Simulation summary

* Lu4O7S (Cm, #8): r²SCAN+D4 electron effective mass 1.77 electron masses